compound & space group & system & method & remark & result \\
\hline
Li2CdSnS4 & I-42m, no. 121 & +1.5% biaxial strain in the (001) plane & MACE-MPA-0+D3(BJ) (machine-learned potential) & - & energy relative to the unstrained structure 1.464 meV atom⁻¹; mean biaxial stress (tension positive) 0.702 GPa \\
La2MnCoSi6 & Amm2 & -1.5% biaxial strain in the (001) plane & MACE-MPA-0 (machine-learned potential) & - & energy relative to the unstrained structure 4.467 meV atom⁻¹; mean biaxial stress (tension positive) -2.841 GPa \\
AgSnSb & F-43m, no. 216 & +1.5% uniaxial strain along [001] & PBEsol & - & energy relative to the unstrained structure 0.553 meV atom⁻¹; uniaxial stress (tension positive) 0.638 GPa \\
CuPN2 & I-42d, no. 122 & -3.6% uniaxial strain along [001], other dimensions held & r²SCAN & - & energy relative to the unstrained structure 14.17 meV atom⁻¹; uniaxial stress (tension positive) -13.35 GPa \\
zinc-blende BP & - & -3.6% biaxial strain in the (111) plane & r2SCAN+D3(BJ) & - & energy relative to the unstrained structure 49.23 meV atom⁻¹; mean biaxial stress (tension positive) -19.82 GPa \\
rock-salt MgSe & Fm-3m, no. 225 & -0.75% uniaxial strain along [111] & LDA & - & energy relative to the unstrained structure 0.452 meV atom⁻¹; uniaxial stress (tension positive) -0.843 GPa \\
InAlN2 & P3m1, no. 156 & -1% biaxial strain in the (11-20) plane & PET-MAD-S 1.6 (machine-learned potential) & - & energy relative to the unstrained structure 2.612 meV atom⁻¹; mean biaxial stress (tension positive) -3.298 GPa \\
4H-Ag & - & -1% biaxial strain in the (0001) plane & r²SCAN & doubtful & energy relative to the unstrained structure 2.120 meV atom⁻¹ \\
Rb2SrCd2S4 & C2/m, no. 12 & -2% biaxial strain in the (001) plane & r²SCAN & - & energy relative to the unstrained structure 5.018 meV atom⁻¹; mean biaxial stress (tension positive) -1.429 GPa \\
Y2O2Se & P-3m1, no. 164 & +3.6% biaxial strain in the (0001) plane, other dimensions held & PBEsol & - & energy relative to the unstrained structure 34.04 meV atom⁻¹; mean biaxial stress (tension positive) 8.339 GPa \\
rhombohedral Al4C3 & R-3m, no. 166 & +0.75% biaxial strain in the (11-20) plane & SCAN+rVV10 & - & energy relative to the unstrained structure 1.489 meV atom⁻¹; mean biaxial stress (tension positive) 2.837 GPa \\
Li2O & Fm-3m & +2.4% uniaxial strain along [110] & r²SCAN & - & energy relative to the unstrained structure 1.320 meV atom⁻¹; uniaxial stress (tension positive) 3.890 GPa \\
AcHgO6I & P312, no. 149 & +3% biaxial strain in the (0001) plane, other dimensions held & SCAN+rVV10 & - & energy relative to the unstrained structure 25.02 meV atom⁻¹; mean biaxial stress (tension positive) 8.299 GPa \\
Pb3Sn3SeS5 & Cm & -1.5% biaxial strain in the (100) plane & LDA & - & energy relative to the unstrained structure 2.924 meV atom⁻¹; mean biaxial stress (tension positive) -1.293 GPa \\
Ga4Te3Se & P3m1, no. 156 & +1.5% shear strain between [0001] and [11-20] & r2SCAN+D3(BJ) & - & energy relative to the unstrained structure 0.171 meV atom⁻¹; stress in shear 0.125 GPa \\
Rb2PdH6 & Fm-3m, no. 225 & -1.6% uniaxial strain along [110] & PET-OMat-S+D3(BJ) (machine-learned potential) & - & energy relative to the unstrained structure 0.248 meV atom⁻¹; uniaxial stress (tension positive) -0.307 GPa \\
beta-PbO2 & - & -0.75% uniaxial strain along [100] & MACE-MPA-0 (machine-learned potential) & - & energy relative to the unstrained structure 0.144 meV atom⁻¹; uniaxial stress (tension positive) -0.426 GPa \\
Pt2Cu3 & R-3m, no. 166 & +2.4% biaxial strain in the (0001) plane, other dimensions held & MEAM (force field) & - & energy relative to the unstrained structure 20.99 meV atom⁻¹; mean biaxial stress (tension positive) 9.598 GPa \\
Mg2STe & R3m, no. 160 & +1.5% biaxial strain in the (0001) plane & r²SCAN & - & energy relative to the unstrained structure 3.201 meV atom⁻¹; mean biaxial stress (tension positive) 1.236 GPa \\
ScHfTaO6 & P42nm & +4.5% uniaxial strain along [100] & MACE-MPA-0+D3(BJ) (machine-learned potential) & - & energy relative to the unstrained structure 10.02 meV atom⁻¹; uniaxial stress (tension positive) 6.215 GPa \\
Be4Se3O & P-43m, no. 215 & +2% uniaxial strain along [110] & LDA & - & energy relative to the unstrained structure 2.873 meV atom⁻¹; uniaxial stress (tension positive) 3.355 GPa \\
BaCu2O2 & I4_1/amd, no. 141 & +6.75% shear strain between [001] and [100] & r2SCAN+D3(BJ) & - & energy relative to the unstrained structure 4.275 meV atom⁻¹; stress in shear 1.276 GPa \\
Cu2GeS2Te & Imm2, no. 44 & -2% uniaxial strain along [010] & r2SCAN-L & - & energy relative to the unstrained structure 1.593 meV atom⁻¹; uniaxial stress (tension positive) -1.938 GPa \\
L12 Mn3Ge & Pm-3m, no. 221 & +2% biaxial strain in the (001) plane & HSEsol & doubtful & energy relative to the unstrained structure 4.090 meV atom⁻¹; mean biaxial stress (tension positive) 2.183 GPa \\